orthorhombic barium tin oxide in #74 / HSE06 / ΔHf -2.3 eV per atom
TiSi in P4/mmm / LDA (remark: doubtful: it includes the strain energy of another functional's geometry) / ΔHf 0.0 eV per atom; vs observed: TiSi (Pnma): formation enthalpy -39.2 kcal/mol, or -0.85 eV/atom (298 K)
orthorhombic Nb3Pd in #65 / WC (remark: doubtful: it includes the strain energy of another functional's geometry) / ΔHf -0.2 eV per atom
orthorhombic Li3RhO4 in #65 / OFR2 (remark: not the ground state) / ΔHf -1.5 eV per atom
tetragonal TaMoRu4Rh2 in #123 / LAK (remark: doubtful: it includes the strain energy of another functional's geometry) / ΔHf -0.2 eV per atom
Eu2BiSb2 in Immm / PBEsol / ΔHf -0.9 eV per atom
tetragonal CuSbSiTe4 in #82 / LDA (remark: doubtful: it includes the strain energy of another functional's geometry) / ΔHf 0.1 eV per atom
monoclinic Mg2AsP3 in #5 / LDA / ΔHf -0.3 eV per atom